{"formula": "AuRh2La2(100)", "sg": "P4/mbm", "case": "11.1 Å film", "xc": "N12", "work function φ [eV]": 2.5}
{"formula": "NbNiGe2", "sg": "P4/nmm", "xc": "HSE12s", "density of states within about 0.2 eV of the Fermi energy [states/eV per atom]": 0.203, "spin polarization P close to the Fermi level [%]": -16.57, "maximum site-projected spin moment [μ_B]": 0.755}
{"formula": "In4Ga4SSe7", "sg": "P1", "case": "neutral Ga vacancy (site 4 of 4), 32-atom cell", "xc": "vdW-DF3-opt2", "calculated maximum bandgap in the neighbourhood of the Fermi energy [eV]": 0.232, "calculated energy of the lowest unoccupied state relative to the highest occupied state [eV]": 0.000}
{"formula": "SnPdAuAg(11-20)", "sg": "P3m1", "case": "4.6 Å film", "xc": "r²SCAN", "work function φ [eV]": 4.7}
{"formula": "VLaN2(10-10)", "sg": "P3121", "case": "11.2 Å film", "xc": "LDA", "magnetic moment [μ_B/atom]": 0.0}
{"formula": "Al2CoRh(110)", "sg": "Fm-3m", "case": "12.3 Å film", "xc": "r²SCAN", "density of states within about 0.2 eV of the Fermi energy [states/eV per atom]": 0.405}
{"formula": "TaCrAlC", "sg": "P63mc", "case": "(10-10) surface, 12.9 Å film", "xc": "r²SCAN", "remark": "doubtful: differences from other cells or methods may come from unequal k-meshes, smearings or other settings", "maximum site-projected spin moment [μ_B]": 2.729}
{"formula": "AuSb3Se3", "sg": "P21/m", "case": "Si_Sb center (next to 2 Au and 3 Se), 1 in 12", "xc": "HSE", "substitutional energy [eV]": 0.2}
{"formula": "Ga3NbZr4", "sg": "I4/mcm", "xc": "MACE-MPA-0 (machine-learned potential)", "Hill shear modulus [GPa]": 51.18, "Hill Young's modulus E_H [GPa]": 132.3, "elastic constant C11 [GPa]": 190.1, "elastic constant C12 [GPa]": 78.05, "elastic constant C13 [GPa]": 59.05, "elastic constant C33 [GPa]": 183.7}
{"formula": "Sc2SbS", "sg": "Pmmn", "xc": "r2SCAN+SOC", "density of states within about 0.4 eV of the Fermi energy [states/eV per atom]": 0.463}
{"formula": "YLa2P2", "sg": "P4/mbm", "xc": "GGA-PBEsol", "density of states within about 0.4 eV of the Fermi energy [states/eV per atom]": 0.781}
{"formula": "ZnCoMn2", "sg": "P4mm", "xc": "MACE-MPA-0 (machine-learned potential)", "remark": "without LO-TO splitting", "highest Γ-point phonon frequency [cm^-1]": 194}
{"formula": "In2Zr4N(101)", "sg": "I41/amd", "case": "8.7 Å film", "xc": "HSE", "remark": "doubtful: it includes the strain energy of another functional's geometry", "surface energy σ [J m⁻²]": 1.8}
{"formula": "Pt3VS2Se6", "sg": "Pm", "case": "nanosheet, 1 layer", "xc": "PET-OMat-S (machine-learned potential)", "remark": "doubtful: it includes the strain energy of another functional's geometry", "E_f [eV per atom]": -0.4}
{"formula": "PdSbF6(001)", "sg": "Fm-3m", "case": "4.2 Å film", "xc": "HSE", "calculated VBM–CBM gap [eV]": 0.0}
{"formula": "Au5MgCa", "sg": "I-4m2", "xc": "HSE12s", "density of states within about 0.4 eV of the Fermi energy [states/eV per atom]": 0.303}
{"formula": "beta-ZrBaF6(110)", "case": "6.3 Å film", "xc": "HSE", "ionization energy [eV]": 9.6}
{"formula": "CdZnS2", "sg": "Cm", "case": "neutral Cd vacancy (site 2 of 2), 32-atom cell", "xc": "HSE", "calculated maximum bandgap in the neighbourhood of the Fermi energy [eV]": 2.212, "calculated energy of the lowest unoccupied state relative to the highest occupied state [eV]": 0.000}
{"formula": "Ru2BiO6", "sg": "P-31m", "case": "(11-20) surface, 5.2 Å film", "xc": "r²SCAN", "avg. NN distance r_NN [Å]": 1.901, "extent of the slab's atomic coordinates along the surface normal [Å]": 4.496, "shortest interatomic distance [Å]": 1.810}
{"formula": "FeZr3(110)", "sg": "P4/mmm", "case": "4.5 Å film", "xc": "HSE", "remark": "doubtful", "maximum site-projected spin moment [μ_B]": 2.404}
{"formula": "Ba4Pd3", "sg": "I-43d", "xc": "BEEF-vdW", "density of states within about 0.4 eV of the Fermi energy [states/eV per atom]": 0.572}
{"formula": "Au2SrGe2(110)", "sg": "P4/nmm", "case": "8.9 Å film", "xc": "HSE", "calculated VBM–CBM gap [eV]": 0.0}
{"formula": "VTe2H", "sg": "R3m", "case": "Va_H⁰ center, 28-atom cell", "xc": "PBEsol+DMFT", "maximum dynamically screened moment of a d shell in the paramagnetic state [μ_B]": 0.334, "largest instantaneous d-electron local moment [μ_B]": 1.858}
{"formula": "Sr2O5I(100)", "sg": "C2", "case": "9.1 Å film", "xc": "r²SCAN", "density of states within about 0.2 eV of the Fermi energy [states/eV per atom]": 0.562}
{"formula": "ZnFe8(100)", "sg": "I4/mmm", "case": "8.4 Å film", "xc": "HSE", "work function φ [eV]": 3.7}
{"formula": "Zn2Pd3Nb(110)", "sg": "P4/mmm", "case": "4.0 Å film", "xc": "optPBE-vdW", "remark": "doubtful: it includes the strain energy of another functional's geometry", "surface energy σ [J m⁻²]": 1.6}
{"formula": "hexagonal SnTi3(10-11)", "case": "6.9 Å film", "xc": "GGA-PBEsol", "work function φ [eV]": 3.5}
{"formula": "InCu6Au", "sg": "P-6m2", "case": "Vac_Cu⁰ center (site 1 of 2), 24-atom cell, from the pure elements", "xc": "r²SCAN", "defect formation energy [eV]": 0.7}
{"formula": "SnAu2Ba", "sg": "P63/mmc", "xc": "PET-OMat-S (machine-learned potential)", "E_f [eV per atom]": -0.6}
{"formula": "SnMgP2O8", "sg": "C2/m", "case": "Ge_P center, 1 in 6", "xc": "HSE12s", "calculated energy of the lowest unoccupied state relative to the highest occupied state [eV]": 3.131, "total spin moment m_s of the cell [μ_B]": 1, "maximum site-projected spin moment [μ_B]": 0.786}
{"formula": "Ni2AgAsO6", "sg": "R3", "case": "Vac_As⁰ center, 40-atom cell, from the pure elements", "xc": "GGA-PBEsol", "defect formation energy [eV]": 5.9}
{"formula": "NiSi", "sg": "Pmmn", "case": "Sb_Si center, 1 in 16", "xc": "GAM", "remark": "doubtful: it relaxed to a cell whose proportions differ from the given one's by over 8%", "substitutional energy [eV]": 3.9}